First-principles data

ordered Nb2MoSi0.5Ge1.5 in Amm2 by r²SCAN -> density ρ 8.402 g/cm³, average nearest-neighbor distance 2.568 Å, unit-cell edge length a 3.580 Å, b-axis length 9.445 Å, lattice parameter c 9.464 Å, mean Si–neighbor distance (9 nearest neighbors) 2.605 Å
D011 NiAl3 by DFT-LDA -> electronic density of states near the Fermi level (within about 0.4 eV) 0.287 states/eV per atom
cesium barium cadmium selenide (Cs2BaCd2Se4) in C2/m, Se-site Cl (ClSe) (3-fold site), site fraction 1/12 by HSE -> unit-cell edge length a 17.53 Å, b-axis length 4.580 Å, lattice parameter c 8.791 Å, average nearest-neighbor distance at the 3-coordinate dopant site 3.118 Å, ΔV/V (per-atom volumes) 1.101 %
zirconium titanium vanadium nitride (ZrTiVN4) in Cmc2_1 by HSE -> electronic density of states near the Fermi level (within about 0.4 eV) 0.100 states/eV per atom
Rh3CuZn2, (010) film, about 13 Å thick ({110} on the underlying cubic axes) by r²SCAN -> work function 4.9 eV
intermetallic Ba2Sr2Ca3 in R-3m, neutral Ca-on-Ba antisite (CaBa), 28 atoms per supercell by HSE -> electronic density of states near the Fermi level (within about 0.4 eV) 1.220 states/eV per atom
Sn2HfSiO6 in R3, freestanding sheet, 2-layer by r²SCAN+rVV10 (remark: doubtful) -> electron affinity χ 2.5 eV
Hg2Zn3Se5 in Cm, Fe substituting for Zn (site 1 of 3), 1 in 9 by r²SCAN -> net magnetic moment of the simulation cell (spin only) 4.087 Bohr magnetons, maximum spin magnetic moment on a single atom 3.461 Bohr magnetons
magnesium aluminum niobium oxide (Mg4AlNbO8) in F-43m, neutral Nb vacancy (VNb), 56 atoms per supercell by HSE -> calculated largest Eg near the Fermi energy 2.463 eV, calculated HOMO-LUMO gap 0.000 eV, net magnetic moment of the simulation cell (spin only) 5 Bohr magnetons, maximum spin magnetic moment on a single atom 0.729 Bohr magnetons
cobalt ruthenium nickel silicide (CoRuNi2Si2) in Pmn2_1 by MACE-MPA-0 (machine-learned potential) -> average volume per atom 12 Å3/atom
GeSi8C in Cm by r²SCAN -> electronic density of states near the Fermi level (within about 0.4 eV) 0.061 states/eV per atom
Hf3S2SeTe3 in R3 by rVV10 -> electronic density of states near the Fermi level (within about 0.2 eV) 0.183 states/eV per atom, shear modulus (VRH average) 20.07 GPa, E_VRH 49.85 GPa, second-order elastic constant C11 93.07 GPa, second-order elastic constant C12 19.46 GPa, second-order elastic constant C13 12.20 GPa
intermetallic La2ScZn in P4mm, neutral H interstitial (H_i), 32-atom supercell, referenced to the pure elements by SOGGA (remark: doubtful: it includes the strain energy of another functional's geometry) -> formation energy E_f -0.9 eV
ordered CdSe0.8Te0.2 in I-4 by HSE -> ΔHf -0.7 eV per atom
Cr2CoC in Pnma, (010) surface, 9.7 Å film by DFT-LDA (remark: doubtful: it includes the strain energy of another functional's geometry) -> surface energy γ 4.1 J m⁻²
CdHg3Se3Te in R3m, Bi substituting for Hg, 1 in 12 by BEEF-vdW (remark: doubtful: it includes the strain energy of another functional's geometry) -> substitutional energy 0.2 eV